DFT results

When YIr2Si2 (P4/nmm) is calculated with DFT-r2SCAN, the mean vibrational wavenumber of the Y sublattice is 132 cm^-1, the mean vibrational wavenumber of the Ir sublattice is 130 cm^-1 and the mean vibrational wavenumber of the Si sublattice is 328 cm^-1. We ran r2SCAN+U on TaFeMg<sub>2</sub>O<sub>6</sub> (#146) and found that its mean vibrational wavenumber of the Mg sublattice is 327 cm^-1, its mean vibrational wavenumber of the Fe sublattice is 249 cm^-1, its mean vibrational wavenumber of the Ta sublattice is 179 cm^-1 and its mean vibrational wavenumber of the O sublattice is 454 cm^-1. When Ca<sub>5</sub>TeSe<sub>4</sub> (#87) is calculated with r2SCAN+rVV10, the mean vibrational wavenumber of the Ca sublattice is 173 cm^-1, the mean vibrational wavenumber of the Te sublattice is 107 cm^-1 and the mean vibrational wavenumber of the Se sublattice is 125 cm^-1. When Sr<sub>2</sub>Si<sub>5</sub>N<sub>8</sub> (#31) is calculated with DFT-r2SCAN, the mean vibrational wavenumber of the Sr sublattice is 126 cm^-1, the mean vibrational wavenumber of the Si sublattice is 537 cm^-1 and the mean vibrational wavenumber of the N sublattice is 619 cm^-1. When Li3AlBi2 (Ibam) is calculated with DFT-r2SCAN, the mean vibrational frequency is 173 cm^-1, the Debye temperature from the mean phonon frequency is 331 K, the maximum phonon gap is 76 cm^-1, the zero-point energy correction is 32.1 meV/atom and the gravimetric heat capacity at constant volume (298 K) is 0.298 kJ/(kg K). We ran r2SCAN+rVV10 on Be<sub>2</sub>(BO<sub>3</sub>)(OH)·H<sub>2</sub>O (#1) and found that its mean vibrational wavenumber of the Be sublattice is 703 cm^-1, its mean vibrational wavenumber of the H sublattice is 1659 cm^-1, its mean vibrational wavenumber of the B sublattice is 942 cm^-1 and its mean vibrational wavenumber of the O sublattice is 527 cm^-1. We ran DFT-r2SCAN on Zr<sub>3</sub>AlN<sub>2</sub> (#194) and found that its mean vibrational wavenumber of the Al sublattice is 220 cm^-1, its mean vibrational wavenumber of the Zr sublattice is 194 cm^-1 and its mean vibrational wavenumber of the N sublattice is 477 cm^-1. When SrBa<sub>4</sub>O<sub>5</sub> (#87) is calculated with DFT-r2SCAN, the mean vibrational wavenumber of the Ba sublattice is 96 cm^-1, the mean vibrational wavenumber of the Sr sublattice is 126 cm^-1 and the mean vibrational wavenumber of the O sublattice is 238 cm^-1.